Simulation summary

Crystal	Case	Method	Result
bimolecular gas-phase insertion step GeH2 + SiBr4 → GeH2BrSiBr3	-	ωB97X-D3(BJ)	d(Si–Br) of the broken bond in the product 3.68 Å; residual Si···Br Mayer bond order in the product after cleavage of that bond 0.04; distance between the newly bonded Si and Ge atoms in the product 2.35 Å; Mayer bond order of the product's new silicon–germanium bond 0.93; distance between the newly bonded Ge and Br atoms in the product 2.30 Å; Mayer bond order of the product's new germanium–bromine bond 1.01
reaction of SiBr4 with HN(CH3)2 to form SiBr3N(CH3)2 and HBr in the gas phase	-	ωB97X-D3(BJ)	length of the first reactant's silicon–bromine bond undergoing reaction 2.18 Å; Mayer's bond order for the reacting silicon-bromine bond in the first-listed reactant 1.26; net charge on the Si atom in reactant 1 by Hirshfeld partitioning 0.25 e; R_H–N (reacting bond in reactant 2) 1.01 Å; Mayer bond order in reactant 2 of the H–N bond involved in the reaction 0.98
association complex formed by TaH3Br2 and SiH4 in the gas phase before they exchange ligands to yield TaH4Br and SiH3Br	singlet	ωB97X-D3(BJ)	silicon–bromine distance for the bond that the reaction forms 3.44 Å; MBO(Si–Br) for the bond formed during the reaction 0.04